First-principles data

| crystal | symmetry | system | functional | remark | result |
|---|---|---|---|---|---|
| the reaction Ru(acac)(CO)* → Ru(CO)* + acac* on Al/Ru-terminated RuAl(110) | - | acac: acetylacetonate | harmonic transition-state theory on RPBE//rev-vdW-DF2 | the saddle has no imaginary mode on a rigid slab | log10 kf(200 °C) in s⁻¹ 5.8; log10 kf(300 °C) in s⁻¹ 7.1; log10 kf(400 °C) in s⁻¹ 8.1; log10 of the site-normalized backward rate constant in s⁻¹ at unit coverages, 300 °C 10.6 |
| pristine (110) surface of rutile SnO2 | - | ordered monolayer of the amine C10H6F17N (R-NH2 → RNH2*, R = 1H,1H,2H,2H-perfluorodecyl), areal density 2.33 nm⁻², 1-molecule supercell | optB88-vdW on rev-vdW-DF2 geometries | not checked against measurements; sensitive to the slab's thickness | average reaction energy per adsorbate (uncoated surface and gas as reference, negative = favourable) -3.14 eV |
| monoclinic O2Zr | - | defect pair of a C-on-O substitution and a Ga-on-Zr substitution, charge +2, spin 1/2, on the O site with 3 Zr at a mean 2.09 Å, about C1 symmetry, nucleus: O with 1 C at 1.34 Å and 2 Zr at 2.18 to 2.22 Å, 1.34 Å from the atom with the most spin | HSE06 | - | smallest-magnitude principal value of the ¹⁷O hyperfine tensor 6.41 MHz; ¹⁷O HFC principal value Aii (second largest in magnitude) 7.97 MHz; ¹⁷O HFC principal value Aii (greatest in magnitude) -35.4 MHz; A_iso^core(¹⁷O) 10.1 MHz |
| alpha-Al2O3 | R-3c | C on O's site next to Mg on Al's site, charge -1, spin 1, about C1 symmetry | HSE06 | - | total spin population on the Al atoms 0.14 electrons; total spin population on the C atoms 1.48 electrons; total spin population on the Mg atoms 0.06 electrons; total spin population on the O atoms 0.33 electrons |
| nitrogen on the oxygen site near the interface of a-Al2O3 on a-InGa3Zn2O8 | - | 2.5 Å deep in a-InGa3Zn2O8, measured from interface 1 | TASK | one site in one model; a metastable level in HSE06; the glass itself may hold the carrier; includes a wider rearrangement of the stack; the same calculation in HSE06 missed its lab check | (+1/0) charge transition level above the VBM of amorphous InGa3Zn2O8 0.72 eV |
| TaCl5 on aminated monoclinic-phase HfO2(001), 3.8 μ₂-NH2 and 3.8 μ₂-OH per nm² | - | molecularly adsorbed at 0.95 per nm² | r²SCAN+rVV10 | not checked against measurements; partly dissociated, with a bond stretched by over 18%; the surface is metastable, as it has a lower form | Ead (negative values indicate attraction to the surface) -1.97 eV |
| lone yttrium adatom on the graphene surface | - | - | PBEsol | the same calculation in r2SCAN+rVV10 missed its lab check on metal adatoms | adatom adsorption energy, E_ads = E(slab+atom) − E(slab) − E(atom) -1.952 eV |
| adsorbate-free (100) surface of Si0.5Ge0.5 with p(2×2)-ordered tilted dimers | - | Cl atom (bonded to Si of the surface) of reacted SiH2Cl2 (split into ClH2Si (on Ge) and Cl (on Si)), surface coverage 0.82 nm⁻² | r²SCAN on r²SCAN+rVV10 geometries | one random arrangement of the alloy; other products may be lower | Bader effective charge of chlorine in the ground state -0.76 e; net Bader charge of the core-ionized chlorine atom, core-hole charge included -0.03 e; Bader electrons gained by the adsorbate upon core-hole creation (overestimates the charge transfer) 0.19 |